crystal	space group	case	theory	remark	result
CoAg3Cu2Sn6	P-3m1, no. 164	+1% strain applied along the [11-20] axis	PET-OMat-S (machine-learned potential)	-	cell volume per atom 21.2 Å³/atom
Ru2NiAg	R-3m, no. 166	fixed Ru2NiCu cell	DFT-PBEsol	-	ρ_0λ within the basal plane 4.711 10⁻¹⁶ Ω m²; c-axis resistivity–mean free path product 8.295 10⁻¹⁶ Ω m²
HfZr5N6	C2/m	+0.75% biaxial strain in the (010) plane	PET-OMAD-S (machine-learned potential)	-	strain energy 1.774 meV per atom; average in-plane stress (σ_xx + σ_yy)/2 (tensile > 0) 3.220 GPa
MgSnPAs	R3m, no. 160	-	DFT-PBEsol	-	crystal density 3.943 g/cm³; mean nearest-neighbour (NN) spacing 2.542 Å; unit cell dimension a 4.210 Å; lattice parameter c 20.49 Å; Sn-site bond length averaged over the 4 nearest neighbours 2.614 Å
PtSnS2Se2	P3m1, no. 156	-	r2SCAN+rVV10	-	calculated bandgap 0.33 eV
MnPTe3	-	sheet	DFT (r2SCAN)	-	density of electronic states g(E) within roughly 0.2 eV on either side of the Fermi level 0.569 states/eV per atom; spin polarisation in the vicinity of the Fermi level -38.41 %; largest atomic spin magnetic moment 2.099 μB
LaAgZnAs2	P3m1, no. 156	+5.4% [1-100]/[0001] shear strain	MACE-MPA-0 (machine-learned potential)	-	frequency of the lowest Γ-point optical mode (negative values denote imaginary frequencies) 58.96 cm^-1
Cu3Au-type MnNi3	-	-	TPSS	doubtful	average band velocity magnitude at E_F 2.716 10⁵ m/s
ZnCdTe2	P-4m2, no. 115	biaxial ε_∥ = +1.2%, (001) plane	PET-OMat-S (machine-learned potential)	without LO-TO splitting	highest phonon wavenumber at q = 0 (without LO–TO splitting) 159 cm^-1
Hf2N	P42/mnm	+3% uniaxial strain along [001], other dimensions held	CHGNet 0.3.0 (machine-learned potential)	-	strain energy 12.59 meV per atom; stress along the uniaxial loading direction (positive for tension) 7.875 GPa
CoNi3Cu2Sn2	Pm	+1.6% biaxial strain in the (010) plane	DFT-PBEsol	-	largest Sn–ligand distance in the first coordination shell 2.734 Å; relative change in the (010) interplanar spacing -1.387 %
Sc3Al2InN6	P1, no. 1	P1 ordering	PET-OMAD-S (machine-learned potential)	-	modulus of rigidity (Hill average) 118.6 GPa; VRH-averaged elastic modulus E 290.7 GPa; highest zone-center phonon frequency of the computed cell 674.9 cm^-1; ΔE vs. Cm order -5.229 meV per atom; VRH Poisson's ratio 0.225; longitudinal acoustic velocity (polycrystalline average) 8.093 km s⁻¹